When the reaction Cl(g) → Cl(surface) on initially bare Ru(10-10), after adsorbing 6.5 Cl per nm² (0.92 nm² cell) is calculated with r2SCAN+rVV10 (remark: this method missed its lab check; r2SCAN+rVV10's magnetism here may be an artefact), the average ΔE of reaction over the coverage range from zero to the present coverage is -3.99 eV.
We ran HSE06 (relaxed in HSE06) on amorphous indium silicon zinc oxide (In:Si:Zn = 3:1:2 in atomic ratio) with interstitial hydrogen (sample #3, 145 atoms) (remark: a learned potential made the glass; the activation energy is too high, to judge by measurements on In-Ga-Zn oxides) and found that its percolation barrier for migration, referenced to the deepest site, charge +1 is 1.11 eV.
We ran transition-state theory with Eckart tunneling on ωB97M-V//ωB97X-D3(BJ) on the gas-phase abstraction Ru(CH2CHCH2)2(cod) + H → Ru(cyclo[CH2CH2CHCHCH2CHCHCH])(CH2CHCH2)2 + H2 (cod: 1,5-cyclooctadiene) (remark: not checked against measurements) and found that its decadic logarithm of the reaction rate constant in cm³ per molecule per second at 100 °C in the high-pressure limit is -12.8, its decadic logarithm of the reaction rate constant in cm³ per molecule per second at 200 °C in the high-pressure limit is -12.3, its decadic logarithm of the reaction rate constant in cm³ per molecule per second at 300 °C in the high-pressure limit is -12.0 and its decadic logarithm of the reaction rate constant in cm³ per molecule per second at 400 °C in the high-pressure limit is -11.7.
We ran HSE06 ΔSCF on r2SCAN geometries on a Ga atom (with a share of the trapped electrons; neighbours O at 1.89, 1.89 and 1.94 Å; nearest metal Ga at 2.49 Å; 4.55 Å from the defect) at an O vacancy holding one H (charge -1; as H on metal; the missing O was bonded to 3 Ga; nearest metals Ga at 1.6 Å, Ga at 1.8 Å, Ga at 2.5 Å, Ga at 3.4 Å and Ga at 3.6 Å) in amorphous ternary oxide containing indium and gallium in a mole ratio of 1 to 5 (remark: not checked against measurements; a learned potential made the glass; metals trap two of the electrons, and in HSE06 such forms are almost never as stable as charge +1; without the cell's charged background, about 0.2 eV higher per unit of positive charge) and found that its Ga 2p BE shift vs. mean Ga BE of the defect-free film is -0.53 eV.
When an N vacancy with added F (charge 0; 0.6 Å into the Al0.25Ga0.75N from the interface at the Ga face (0001) of Al0.25Ga0.75N; nearest its centre are F at 0.0 Å, Al at 1.8 Å and Ga at 1.9 Å) in a stack of Al$_2$O$_3$ film on the Al$_{0.25}$Ga$_{0.75}$N(0001) substrate is calculated with PBEsol on HSE06 geometries (remark: atoms' shifts narrowly missed their lab check; one small model of the interface; the glass has partly ordered), the change in initial-state Al 2p binding energy caused by the defect at one atom 1.8 Å from its centre is 0.58 eV, the change in initial-state Ga 2p binding energy caused by the defect at one atom 1.9 Å from its centre is 0.48 eV, the change in initial-state O 1s binding energy caused by the defect at one atom 2.4 Å from its centre is -0.19 eV, the change in initial-state Ga 2p binding energy caused by the defect at one atom 2.6 Å from its centre is 0.00 eV, the change in initial-state O 1s binding energy caused by the defect at one atom 2.7 Å from its centre is -0.02 eV and the defect-induced N 1s core-level binding energy shift (initial-state approximation, single atom at 2.7 Å from the defect centre, lower-valued of 2 groups there) is -0.04 eV.
We ran DFT-HSE06 on Ti_Si near the interface of SiO$_2$ with the polar (0001) and (000-1) faces of 4H-SiC (SiO$_2$ on carbon-face (000$\bar{1}$) 4H-SiC, site in the SiC 1.3 Å away from interface 2, with 4 nearest-neighbour C) (remark: one site in one model; includes a wider rearrangement of the stack; its depth differs with its charge) and found that its E$_t$ − E$_v$ (0/-2), 4H-SiC is 2.70 eV, its 0/-2 ionization level below the CBM of 4H-SiC is 0.44 eV, its (0/-2) charge transition level above the a-SiO$_2$ VBM is 5.06 eV and its depth of the (0/-2) defect level below the conduction band edge of amorphous SiO$_2$ is 2.41 eV.
When Ga on As's site next to a vacancy of As in zinc-blende GaAs (space group F-43m) (charge -1, atom: Ga with 4 Ga at 2.34 to 2.42 Å, part of the defect) is calculated with HSE06 ΔSCF on r2SCAN geometries (remark: such values missed their lab check, which had only other elements; one k-point can split like atoms by about 0.3 eV), the Ga 2p core-electron binding energy shift (ΔCEBE) relative to the pristine lattice is -1.85 eV.
When Cu incorporated on the Y sublattice in cubic Y$_2$O$_3$ (on Y bonded to 6 O at 2.28 Å on average, magnetization 1 μB per cell at charge -1 and 0 μB per cell at charge -2) is calculated with DD-r2SCAN (remark: it has rearranged away from the named sites; such values missed their lab check), the vertical photoluminescence energy for electron capture at charge -1 is 0.69 eV and the vertical defect-to-conduction-band transition energy, initial charge -2 is 4.03 eV.